| crystal | space group | system | theory | remark | result |
|---|---|---|---|---|---|
| Pd$_{4}$Ag$_{3}$ | R$\bar{3}$m | - | r²SCAN | - | density 11.25 g/cm³; energy above competing phases 7 meV/atom; cohesive energy 3.63 eV/atom; states at Fermi level 0.71 per eV per atom |
| Fe$_{2}$CoB$_{2}$(041) | Cmmm | - | r²SCAN | - | work function 4.75 eV |
| Cu12GaSi3 | P4/mmm | - | r²SCAN | - | net moment 0.00 μB per atom |
| CuHg$_{2}$InS$_{4}$ | I$\bar{4}$2m | - | HSE06 | - | calculated band gap 0.67 eV |
| ScMg$_{5}$ | Cmmm | - | r²SCAN | - | mean energy of a set of vacancies 1.00 eV |
| Ba$_{2}$CdS$_{3}$ | Pnma | - | r2SCAN+rVV10, without spin-orbit coupling, over all directions | - | mean electron mass 0.53 electron masses |
| SrAl4O7 | C2/c | (111) surface | HSE06, as a correction to r2SCAN+rVV10 | about 1.5 eV more on a face of like energy | ionisation energy by HSE06 6.91 eV; electron affinity by HSE06 at the most stable face 1.32 eV |
| La2RhAu | P21/m | (10-1) surface | r²SCAN | - | surface energy 0.86 J/m² |